[r2SCAN meta-GGA] amorphous 1:3:6 indium-gallium-zinc oxide, 21 Ga atoms, defect-free, quenched sample 4 (remark: not checked against measurements; a learned potential made the glass): mean initial-state Ga 1s binding-energy shift (of the 16 bonded to 4 O, relative to the mean of all) = 0.05 eV, mean initial-state Ga 1s binding-energy shift (of the 5 bonded to 5 O, relative to the mean of all) = -0.17 eV
[r2SCAN meta-GGA] am-InGaZnO₄, 24 Ga atoms, defect-free, quenched sample 2 (remark: not checked against measurements; a learned potential made the glass): mean initial-state Ga 1s binding-energy shift (of the 17 bonded to 4 O, relative to the mean of all) = 0.00 eV, mean initial-state Ga 1s binding-energy shift (of the 7 bonded to 5 O, relative to the mean of all) = 0.01 eV
[r2SCAN meta-GGA] amorphous 2:1:1 indium-gallium-zinc oxide, 18 Ga atoms, defect-free, quenched sample 5 (remark: not checked against measurements; a learned potential made the glass): mean initial-state Ga 1s binding-energy shift (of the 17 bonded to 4 O, relative to the mean of all) = 0.01 eV
[r2SCAN meta-GGA] amorphous Ga-Zn-O with Ga:Zn = 1:1, 36 Ga atoms, defect-free, quenched sample 2 (remark: not checked against measurements; a learned potential made the glass): mean initial-state Ga 1s binding-energy shift (of the 27 bonded to 4 O, relative to the mean of all) = 0.00 eV, mean initial-state Ga 1s binding-energy shift (of the 9 bonded to 5 O, relative to the mean of all) = 0.01 eV
[r2SCAN meta-GGA] amorphous In-Ga-Zn oxide (In:Ga:Zn = 3:1:1), 14 Ga atoms, defect-free, quenched sample 4 (remark: not checked against measurements; a learned potential made the glass): mean initial-state Ga 1s binding-energy shift (of the 12 bonded to 4 O, relative to the mean of all) = 0.04 eV
[r2SCAN meta-GGA] amorphous 5:1:6 indium-gallium-zinc oxide, 6 Ga atoms, defect-free, quenched sample 4 (remark: not checked against measurements; a learned potential made the glass): mean initial-state Ga 1s binding-energy shift (of the 5 bonded to 4 O, relative to the mean of all) = 0.04 eV
[r2SCAN meta-GGA] amorphous 3:1:2 indium-gallium-zinc oxide, 12 Ga atoms, defect-free, quenched sample 6 (remark: not checked against measurements; a learned potential made the glass): mean initial-state Ga 1s binding-energy shift (of the 8 bonded to 4 O, relative to the mean of all) = 0.07 eV, mean initial-state Ga 1s binding-energy shift (of the 4 bonded to 5 O, relative to the mean of all) = -0.15 eV
[r2SCAN meta-GGA] amorphous In-Ga-O with In:Ga = 3:1, 18 Ga atoms, defect-free, quenched sample 3 (remark: not checked against measurements; a learned potential made the glass): mean initial-state Ga 1s binding-energy shift (of the 15 bonded to 4 O, relative to the mean of all) = 0.00 eV, mean initial-state Ga 1s binding-energy shift (of the 3 bonded to 5 O, relative to the mean of all) = -0.02 eV
[r2SCAN meta-GGA] amorphous 1:3:2 indium-gallium-zinc oxide, 36 Ga atoms, defect-free, quenched sample 5 (remark: not checked against measurements; a learned potential made the glass): mean initial-state Ga 1s binding-energy shift (of the 28 bonded to 4 O, relative to the mean of all) = 0.03 eV, mean initial-state Ga 1s binding-energy shift (of the 7 bonded to 5 O, relative to the mean of all) = -0.11 eV
[r2SCAN meta-GGA] amorphous 2:1:2 indium-gallium-zinc oxide, 14 Ga atoms, defect-free, quenched sample 2 (remark: not checked against measurements; a learned potential made the glass): mean initial-state Ga 1s binding-energy shift (of the 7 bonded to 4 O, relative to the mean of all) = 0.02 eV, mean initial-state Ga 1s binding-energy shift (of the 7 bonded to 5 O, relative to the mean of all) = -0.02 eV
[r2SCAN meta-GGA] amorphous In-Ga-O with In:Ga = 2:1, 24 Ga atoms, defect-free, quenched sample 1 (remark: not checked against measurements; a learned potential made the glass): mean initial-state Ga 1s binding-energy shift (of the 15 bonded to 4 O, relative to the mean of all) = 0.06 eV, mean initial-state Ga 1s binding-energy shift (of the 9 bonded to 5 O, relative to the mean of all) = -0.10 eV
[r2SCAN meta-GGA] amorphous 1:2:1 indium-gallium-zinc oxide, 36 Ga atoms, defect-free, quenched sample 2 (remark: not checked against measurements; a learned potential made the glass): mean initial-state Ga 1s binding-energy shift (of the 24 bonded to 4 O, relative to the mean of all) = 0.05 eV, mean initial-state Ga 1s binding-energy shift (of the 12 bonded to 5 O, relative to the mean of all) = -0.11 eV
[r2SCAN meta-GGA] amorphous Ga-Zn-O with Ga:Zn = 1:5, 12 Ga atoms, defect-free, quenched sample 1 (remark: not checked against measurements; a learned potential made the glass): mean initial-state Ga 1s binding-energy shift (of the 11 bonded to 4 O, relative to the mean of all) = 0.01 eV
[r2SCAN meta-GGA] amorphous 2:2:1 indium-gallium-zinc oxide, 28 Ga atoms, defect-free, quenched sample 3 (remark: not checked against measurements; a learned potential made the glass): mean initial-state Ga 1s binding-energy shift (of the 18 bonded to 4 O, relative to the mean of all) = -0.04 eV, mean initial-state Ga 1s binding-energy shift (of the 10 bonded to 5 O, relative to the mean of all) = 0.07 eV
[r2SCAN meta-GGA] amorphous In-Ga-Zn oxide (In:Ga:Zn = 1:1:4), 12 Ga atoms, defect-free, quenched sample 2 (remark: not checked against measurements; a learned potential made the glass): mean initial-state Ga 1s binding-energy shift (of the 11 bonded to 4 O, relative to the mean of all) = -0.01 eV
[r2SCAN meta-GGA] amorphous 5:1:3 indium-gallium-zinc oxide, 8 Ga atoms, defect-free, quenched sample 3 (remark: not checked against measurements; a learned potential made the glass): mean initial-state Ga 1s binding-energy shift (of the 4 bonded to 4 O, relative to the mean of all) = -0.14 eV, mean initial-state Ga 1s binding-energy shift (of the 4 bonded to 5 O, relative to the mean of all) = 0.14 eV